(110)-oriented AgAuSr surface (space group Pnma, #62), 6.0 Å thick layer
functional: optB88-vdW
D(E) averaged from about 0.2 eV below to about 0.2 eV above EF: 0.287 states/eV per atom

4H-CdBr2, 2D slab, 1-layer-thick film
functional: HSE12s
computed energy gap: 4.67 eV
expt.: bulk CdBr2 (R-3m): band gap 4.47 eV

PtNb2Si2 (space group P4/mbm, #127), neutral Vac_Si, 30-atom host supercell, chemical potentials taken from the elemental phases
functional: r²SCAN
E_form: 1.74 eV

Pd8Cu, (110) film, about 12 Å thick ({100} on the underlying cubic axes), with Ni for the outermost Pd
functional: HSE06
E_vac − EF: 4.06 eV

SnGeSi4 (space group P-3m1, #164), neutral Si_Sn, 36-atom host supercell, chemical potentials taken from the elemental phases
functional: PBEsol
E_form: -0.52 eV

GaAgP2SeS5 (space group P1, #1)
functional: HSE06+D3
mass density: 3.729 g/cm³
mean nearest-neighbour (NN) spacing: 2.151 Å
cell parameter a: 6.053 Å
b-axis length: 6.106 Å
unit cell dimension c: 6.907 Å
average distance from S to the nearest atom: 2.022 Å

FeRbSe2 (space group C2/c, #15), neutral Vac_Fe, 32-atom supercell
functional: r²SCAN
net spin magnetic moment per cell: 2 μB
highest spin moment of any atom: 3.435 μB

AgSbS (space group Pnma), (100) surface, 12.3 Å film
functional: mBEEF
computed energy gap: 0.65 eV

(110)-oriented NiFr2Cl6 surface (space group Fm-3m, #225), 7.3 Å thick layer
functional: HISS+SOC
CBM depth below vacuum: 5.35 eV

(110)-oriented CuNi5 surface (space group P4/mmm, #123), 6.9 Å thick layer
functional: r²SCAN
computed energy gap: 0.00 eV

(001)-oriented AuZr8 surface (space group I4/mmm, #139), 8.4 Å thick layer
functional: EV93
E_vac − EF: 3.15 eV

Mg2Cu4SiGeSe8 (space group Amm2, #38)
functional: PET-OMAD-S+D3(BJ) (machine-learned potential)
ΔEf: -0.44 eV/atom

Lu2CaO4 (space group Fd-3m, #227), neutral Vac_Lu, 28-atom supercell
functional: B3PW91
computed maximum gap around the Fermi energy: 3.851 eV
computed E_LUMO − E_HOMO: 0.000 eV
net spin magnetic moment per cell: 3 μB
highest spin moment of any atom: 0.449 μB

Ta2CSb2 (space group R-3m, #166), 2D slab, 1-layer-thick film
functional: HSE06+D3(BJ)
remark: doubtful
E_vac − EF: 4.47 eV

Tl2HgSiSe4 (space group I-42m), neutral Si vacancy, 32-atom cell
functional: r²SCAN
average outward breathing displacement of the defect's nearest neighbours: 0.676 Å
maximum host-atom displacement: 1.144 Å

ZnCrTi2 (space group P4/mmm, #123), Mo_Ti, 1-in-16 replacement
functional: r²SCAN
cell parameter a: 3.090 Å
unit cell dimension c: 6.099 Å
⟨d⟩ from the doped site to its 14 NNs: 2.830 Å
per-atom volume change ΔV/V0: -0.437 %

Zr3TiSb2As2 (space group P3m1), neutral Sb-on-Ti antisite, 32-atom cell
functional: HSE06
D(E) averaged from about 0.4 eV below to about 0.4 eV above EF: 0.314 states/eV per atom

SiGe (space group Fmmm), (001) surface, 14.6 Å film, hydrogen-capped
functional: BEEF-vdW
ionization potential: 4.61 eV

RuIrSr4O8 (space group Cmmm, #65)
functional: MS-B86bl
D(E) averaged from about 0.4 eV below to about 0.4 eV above EF: 0.276 states/eV per atom
spin polarization near the Fermi level: -29.95 %
highest spin moment of any atom: 1.483 μB

IrSr4O6 (space group R-3c, #167), vanadium replacing Ir, 1-in-4 replacement
functional: PBEsol
net spin magnetic moment per cell: 2 μB
highest spin moment of any atom: 0.396 μB

Si2Te (space group Cmcm, #63), 2D slab, 1-layer-thick film
functional: HLE17
CBM depth below vacuum: 4.81 eV

Cr4W3V (space group P4/mmm, #123), Fe_V, 1-in-4 replacement
functional: SOGGA11
D(E) averaged from about 0.4 eV below to about 0.4 eV above EF: 0.694 states/eV per atom
spin polarization near the Fermi level: 9.02 %
net spin magnetic moment per cell: 1.321 μB
highest spin moment of any atom: 1.294 μB

Rb4RhO5 (space group I4)
functional: DD-r2SCANH
computed maximum gap around the Fermi energy: 3.005 eV
computed E_LUMO − E_HOMO: 3.005 eV
highest spin moment of any atom: 1.355 μB

Ga4IrRu2Sr (space group R-3m, #166), neutral Ru_Sr, 32-atom host supercell, chemical potentials taken from the elemental phases
functional: r²SCAN
E_form: 3.85 eV